Simulation summary

Task: estimate the DFT (r2SCAN) result for Mg4CuGa [I422].
Answer: unit-cell parameter a 6.612 Å and c lattice constant 5.180 Å

Q: What does DFT (r2SCAN) give for Zr substituting for Nb in Ti2NbB4 [Immm] (1 in 5)?
A: The unit-cell parameter a is 3.069 Å, the unit-cell edge length b is 3.308 Å, the c lattice constant is 13.84 Å, the average nearest-neighbor distance at the 12-coordinate dopant site is 2.472 Å and the volume change per atom is 1.105 %.

Task: estimate the DFT (r2SCAN) result for Ti3VGe4Si4 [C2].
Answer: unit-cell parameter a 4.853 Å, unit-cell edge length b 8.364 Å and c lattice constant 8.582 Å

Q: What does DFT (r2SCAN) give for Ag substituting for Hg (site 2 of 3) in Hg3Zn2Se5 [Cm] (1 in 9)?
A: The unit-cell parameter a is 7.242 Å, the unit-cell edge length b is 4.183 Å, the c lattice constant is 17.60 Å, the average nearest-neighbor distance at the 4-coordinate dopant site is 2.577 Å and the volume change per atom is -1.226 %.

In the lab, ScCuSe2 (trigonal, P-3) shows a density of 5.39 g/cm³ (X-ray).
Q: What does DFT (r2SCAN) give for ScCuSe2 [P-3m1]?
A: The unit-cell parameter a is 3.809 Å, the c lattice constant is 6.146 Å, the volumetric mass density is 5.730 g/cc, the average nearest-neighbor distance is 2.667 Å and the average distance from Cu to its 6 nearest neighbors is 2.650 Å.

Task: estimate the DFT (PBEsol) result for the point defect Sr_Ca in Na3LiCa2N2I2 [Fmmm] (on 1 of 6 sublattice sites).
Answer: unit-cell parameter a 8.975 Å, unit-cell edge length b 9.568 Å, c lattice constant 9.926 Å, average nearest-neighbor distance at the 2-coordinate dopant site 2.484 Å and volume change per atom 1.489 %

Q: What does DFT (r2SCAN) give for Hf4Mo3 [C2/m]?
A: The unit-cell parameter a is 8.039 Å, the unit-cell edge length b is 4.606 Å, the c lattice constant is 7.600 Å, the volumetric mass density is 12.63 g/cc, the average nearest-neighbor distance is 2.811 Å and the average distance from Hf to its 8 nearest neighbors is 2.915 Å.

Task: estimate the r²SCAN+D3(BJ) result for HfSTe [P2/m].
Answer: unit-cell parameter a 6.516 Å, unit-cell edge length b 3.762 Å, c lattice constant 6.545 Å, volumetric mass density 7.045 g/cc, average nearest-neighbor distance 2.647 Å and average distance from S to its 3 nearest neighbors 2.545 Å